First-principles data

Formula	Space group	Case	Theory	Remark	Result
4H-silicon carbide	P63mc, #186	H_{i} defect, net spin 0 μB at charge +1 and 1 μB at charge 0	r²SCAN	a lower electronic state was found; one charge is never the lowest (negative U); one vibration describes it poorly; such barriers missed their lab check, and real ones can be far lower	classical barrier to hole trapping by the defect in charge state 0, from configuration-coordinate curves 0.12 eV
amorphous In-Ga-Zn oxide (In:Ga:Zn = 1:3:2)	-	In atom (bonded to 6 O at 2.14 to 2.26 Å), defect-free, quenched sample 2	r²SCAN	such values missed their lab check, which had only other elements; a learned potential made the glass	¹¹⁵In nuclear quadrupole coupling constant (C_Q) 117 MHz; electric-field-gradient (EFG) asymmetry η 0.22
near-interface V_O in a SiO2/Si3N4 stack	-	0.2 Å into the amorphous Si3N4 from interface 1	HISS	one site in one model; a metastable level in HSE06; the glass itself may hold the carrier; the defect moves or rebonds away from this site; the same calculation in HSE06 missed its lab check	(+2/+1) charge transition level above the VBM of amorphous Si3N4 0.82 eV
Si–N bond cleavage in Si(OH)3-N(CH3)2 (a cluster model of SiCN) by F⁻ in aqueous solution	-	3 further explicit waters, etchant at 1 mol/L, associative path	LC-ωPBE-D3(BJ)/SMD//B3LYP-D4	this method missed its lab check; the change with temperature is unreliable; ωB97M-V's Si-N barriers are far below those from measured etch rates	log10(k_Eyring/s⁻¹) per bond at 80 °C with 1 mol/L etchant 2.8
Si-Sn bond breaking by HF(aq) in SiGeSn modeled as a Si(OH)3-SnH3 cluster	-	3 further explicit waters, etchant at 1 mol/L, associative path	r2SCAN-D4/SMD//B3LYP-D4	this method missed its lab check	free energy of the product complex with respect to the isolated reactants at 25 °C -93.1 kJ/mol
monoclinic zirconia	P21/c, #14	Si_{Zr} defect, net spin 0 μB at charge 0 and 1 μB at charge -1, in a metastable form at charge 0	DD-r2SCAN	the host also self-traps holes; such values missed their lab check	emission linewidth at 0 K for hole capture by the -1 charge state 0.42 eV
the aqueous cleavage of the Ge-H bond of Ge(GeH3)F2-H (a cluster model of germanium) by F⁻	-	3 further explicit waters, etchant at 1 mol/L, associative path	ωB97M-V/C-PCM//B3LYP-D4	this method missed its lab check; no saddle was found, so a constrained structure stands in for it; in ωB97M-V/SMD it lies below a neighboring minimum, so is no barrier from that side	Gibbs energy of activation Δ‡G for TS1 measured from the isolated reactants (formation of the Ge-F bond, 25 °C) 38.1 kJ/mol
the reaction cyclo[C(CH2CH3)(SiCl)CHCHCHCH]* → (EtCp)* + SiCl* on Ni/Si-terminated NiSi(010) (axes b < a < c)	-	-	rev-vdW-DF2	not checked against measurements	ΔE_r (each adsorbed species calculated separately) -0.52 eV
F + Cu system (two neutral atoms in free space)	-	lowest electronic state found, head-on collision, by centre-of-mass energy	scalar-relativistic CCSD(T)	not checked against measurements	distance of closest approach at 1000 eV 0.3985 Å; distance of closest approach at 3000 eV 0.2561 Å
aluminum nitride (AlN)	-	Pd_{Al} defect, in its lowest form at each charge	r²SCAN	not checked against measurements	min eig(P_ij), elastic dipole tensor, q = -1, E_F − E_VBM = 0 (positive for expansion) 3.7 eV; second-largest principal value of the elastic dipole tensor P_ij at q = -1 with the Fermi level at the valence band edge (positive sign for expansion) 12.9 eV; largest eigenvalue of the defect force-dipole tensor at charge -1, with the Fermi level at the valence band edge (positive when the defect expands the lattice) 18.2 eV
Ti-doped tetragonal HfO2 (P42/nmc) with 6.25% of the cation sites substituted	-	clamped to the polar phase's (111) plane at +1% biaxial strain, in its own lowest orientation, one quasi-random Hf30Ti2O64 cell	r2SCAN+rVV10	not checked against measurements; the tetragonal cell is distorted, and is tetragonal only on average	shortest lattice parameter of the pseudocubic cell 5.017 Å; intermediate pseudocubic lattice parameter 5.066 Å; longest pseudocubic lattice parameter 5.194 Å
SnRhY	P-62m, #189	r2SCAN structure	HSE06 + Boltzmann transport with a constant mean free path	the same calculation in r2SCAN missed its lab check; a component's sign depends on the scattering that is assumed; so anisotropic that a polycrystal's value can lie far from the mean	ordinary low-field Hall coefficient R_H for B ∥ a at 295 K (negative for electrons) 1.07 ×10⁻¹⁰ m³/C; low-field ordinary Hall coeff. (295 K, B ∥ c, n-type negative) 6.73 ×10⁻¹⁰ m³/C; ordinary Hall coefficient R_0 in the weak-field limit at 295 K, averaged over directions (negative for electron-like carriers) 2.95 ×10⁻¹⁰ m³/C
cubic boron nitride	-	As_{N} defect, neutral, 1e20 defects/cm³	PBEsol (partly with r2SCAN force constants) + T-matrix and Boltzmann transport	the same calculation in r2SCAN missed its lab check	lattice contribution to the thermal conductivity at 200 K 533 W/m-K; lattice contribution to the thermal conductivity at 400 K 304 W/m-K; lattice contribution to the thermal conductivity at 600 K 256 W/m-K
InGaZnO4 in a low-density amorphous state at 5.24 g/cm³	-	O atom (neighbours Zn at 2.04 Å (which has 4 O), Zn at 2.05 Å (4 O), Zn at 2.13 Å (4 O), In at 2.16 Å (5 O); 3.33 Å from the defect) at an O vacancy holding one H (charge +1; as H on metal; the missing O was bonded to 2 Ga and 1 Zn; nearest metals Ga at 1.9 Å, Zn at 2.7 Å, Ga at 3.1 Å, Zn at 3.2 Å and Ga at 3.3 Å)	LAK on r2SCAN geometries	such values missed their lab check; a learned potential made the glass; the sign means little, as η is near 1	¹⁷O quadrupolar coupling constant C_Q -1.98 MHz; electric-field-gradient (EFG) asymmetry η 0.94
H-atom loss on electron ionization of gaseous P2H4 (products: PH2PH⁺ + H + 2 e⁻)	-	parent molecule: diphosphane	PBE0-D3(BJ)//ωB97X-D3(BJ)	not checked against measurements	thermochemical threshold at 0 K 11.22 eV
CH3N(C)CH2CH2N(CH3)CH3(ads) → CH3N(C)CH2CH2N(CH2)CH3(ads) + H(ads) on NiAl(110) with mixed Al/Ni termination	-	-	RPBE//rev-vdW-DF2	-	transition-state energy relative to the adsorbed reactant 1.69 eV
[ReOF5(H2O)]⁰(aq)	-	pentagonal bipyramidal, singlet	ωB97M-V/SMD//B3LYP-D4 with no outer waters	-	Re partial atomic charge (IAO) 2.53 e; IAO atomic charge averaged over the F ligands -0.49 e; IAO partial charge on the oxo oxygen -0.35 e; net charge of the inner-sphere water molecule in the intrinsic atomic orbital basis 0.28 e; intrinsic atomic orbital (IAO) charge of the most positive hydrogen 0.461 e
β-ZrF4(100)	-	reaction Zr* + F* + H(Me2amd)(g) → Zr(Me2amd)* + HF(g) (Me2amd = N,N'-dimethylacetamidinate) at a top Zr atom (originally bonded to 6 F), 1.54 nm² cell	RPBE//r2SCAN+rVV10	not checked against measurements	reaction energy of the ligand's uptake 0.77 eV
perovskite SrTiO3 with 2 substitutional Ta_Ti and 1 V_Sr in 8 formula units	-	lowest arrangement found, stress-free, space group P2, pseudocubic axes a ≤ b ≤ c	PBEsol on r2SCAN+rVV10 geometries	not checked against measurements	mean Born dynamical charge of titanium in the a direction 7.13 e; avg. Ti Born effective charge (BEC, bb component) 7.17 e; ⟨Z*_cc⟩ of Ti 6.52 e; mean Born dynamical charge of oxygen in the a direction -3.17 e; avg. O Born effective charge (BEC, bb component) -3.21 e; ⟨Z*_cc⟩ of O -3.05 e
nitrided SiO2 on the polar faces of 4H-SiC	-	Si atom (bonded to 1 N at 1.80 Å and 3 C at 1.91 to 1.95 Å; 1.3 Å into the 4H-SiC from the interface at the C face (000-1) of 4H-SiC) in a stack	PBEsol ΔSCF on HSE06 geometries	atoms' shifts narrowly missed their lab check; one small model of the interface; the frozen core made Si's shifts 12% too large in test molecules	Si 2p CLS vs. mean BE inside 4H-SiC 0.64 eV; Si 2p BE shift excluding final-state screening, referenced to the mean line in the interior of the 4H-SiC 0.55 eV; final-state contribution to the Si 2p core-level shift relative to the mean line inside the 4H-SiC 0.09 eV
(111)-oriented copper with 9.1 × 10¹⁴ fluorine atoms/cm² added to its bare surface	-	recoil ejection of CuF from the surface, kick along the outward normal to the group CuF as a whole with ligands that it shared with its neighbours, which has 9 Cu-Cu, 1 Cu-F and 2 F-Cu bonds to the surface and whose Cu lies 1.33 Å below the highest atom, 0.66 nm² cell at 0 K, one trajectory after a recoil of 6.213 eV	r2SCAN molecular dynamics	may be off, as the trajectory didn't conserve energy well	E_kin,⊥(CuF) at t = 14.7 fs 5.36 eV; E_kin,⊥(CuF) at t = 29.21 fs 4.24 eV; E_kin,⊥(CuF) at t = 46.89 fs 3.40 eV; E_kin,⊥(CuF) at t = 64.09 fs 2.73 eV; E_kin,⊥(CuF) at t = 85.97 fs 2.00 eV; E_kin,⊥(CuF) at t = 112.09 fs 1.54 eV
bare W(110) surface	-	reaction MoF6 → MoF5* + F* at a full inhibitor layer of 3-hexyne (bound by hexyne → C6H9* + ½ H2; 3.4 per nm²), 1.48 nm² cell	rev-vdW-DF2//r2SCAN+rVV10	not checked against measurements; from a constrained structure, not a true saddle; its electronic state is in doubt	energy of the transition state with respect to the separated reactants -0.39 eV; ΔE_TS, inhibited minus uninhibited surface, each at its best site 2.22 eV
a-InGaZnO (In:Ga:Zn = 3:2:1)	-	O atom (bonded to 1 In, 2 Ga and 1 Zn at 1.89 to 2.24 Å), defect-free, quenched sample 2	r2SCAN with semicore states	such values missed their lab check; a learned potential made the glass	¹⁷O quadrupolar coupling constant C_Q -1.85 MHz
TiI on the mixed nitrogen/titanium-terminated TiN (100) surface	-	-	rev-vdW-DF2	-	q_ads (Bader) 0.17 e; change in work function due to adsorption of one adsorbate per 1.07 nm² 0.56 eV; upper end of the adsorbate's harmonic vibrational spectrum 333 cm^-1
β-silicon nitride	-	N_{i} defect, charge 0, spin 1/2, about Cs symmetry, nucleus: Si with 4 N at 1.68 to 1.71 Å, 1.68 Å from the atom with the most spin	HSE06	-	atomic spin population (Voronoi partitioning) 0.025 electrons; site-projected net spin of s character (PAW sphere) -0.002 electrons; p-orbital spin population in the atom's PAW sphere -0.001 electrons; d-projected spin magnetization within the atom's PAW sphere 0.015 electrons
CaAl4	I4/mmm, #139	stoichiometric crystal	r2SCAN + transition-state theory with r2SCAN vibrations	this method missed its lab check on diffusion in compounds; a lower path may exist	local Arrhenius slope −k_B ∂ln D/∂(1/T) at 300 °C for net-transport, non-tracer D of whole formula units within the basal plane 3.08 eV; lg(D_⊥c/(cm²/s)) for net, non-tracer transport of complete formula units, T = 100 °C -42.8; lg(D_⊥c/(cm²/s)) for net, non-tracer transport of complete formula units, T = 300 °C -28.2; lg(D_⊥c/(cm²/s)) for net, non-tracer transport of complete formula units, T = 400 °C -24.2; basal-plane Arrhenius prefactor of the formula-unit diffusivity for net mass transport, non-tracer 0.09 cm²/s; activation volume of the effective mass-transport diffusion coefficient of complete formula units, non-tracer, ⊥ c 1.70 atomic volumes
amorphous HfO2 surface with an OH density of 6.7 nm⁻²	-	reaction OH* + benzotriazole → C6H4N3* + H2O, 1.19 nm² cell	rev-vdW-DF2//r2SCAN+rVV10	r2SCAN+rVV10 missed its lab check on barriers; a lower path may exist; one patch of a glass that a learned potential made; other bonds change too	activation barrier from the adsorbed state 0.41 eV; energy of the transition state with respect to the separated reactants -0.99 eV
elementary step BHCl* + * → BH* + Cl* on Rh(111)	-	-	r2SCAN+rVV10//rev-vdW-DF2	the same calculation in rev-vdW-DF2 missed its lab check; the slab's lower magnetic state isn't used	transition-state energy relative to the adsorbed reactant 0.07 eV
the gas-phase reaction SeH(OEt) → SeH2 + MeCHO	-	-	r2SCAN-D4//PBE0-D3(BJ)	not checked against measurements	enthalpy change of the reaction at 298 K -40.2 kJ/mol
Ru2Si	Pnma, #62	-	r²SCAN	not checked against measurements	areal ballistic conductance for transport normal to the (111) plane 0.636 ×10¹⁵ S/m²; ballistic conductance per area, mean over all planes 0.605 ×10¹⁵ S/m²
SiBr3N(CH3)2 adsorbed on the Si-terminated (10-11) surface of hexagonal MoSi2	-	-	rev-vdW-DF2	this method missed its lab check on binding energies	harmonic Gibbs free energy of adsorption at 10 Pa and 200 °C 0.69 eV; harmonic Gibbs free energy of adsorption at 10 Pa and 300 °C 0.97 eV; harmonic Gibbs free energy of adsorption at 10 Pa and 400 °C 1.25 eV
MgO in the rock-salt structure with Be occupying 2 of the 16 Mg sites in the cell	-	one quasi-random cell, (111) film at -1% biaxial strain, space group P1, pseudocubic axes a ≤ b ≤ c	LDA	the same calculation in r2SCAN+rVV10 missed its lab check; r2SCAN+rVV10 missed a lab check of how strain shifts anatase's soft mode	soft TO mode frequency for E ∥ a 477 cm^-1; soft-mode frequency (E ∥ b) 477 cm^-1; frequency of the c-polarised soft phonon 395 cm^-1; relative contribution of the soft mode to the lattice dielectric constant along a 0.12; soft-mode dielectric strength normalised to the sum over all polar phonons (E ∥ b) 0.11; soft-mode fraction of the ionic dielectric tensor component ε_ion,cc 0.35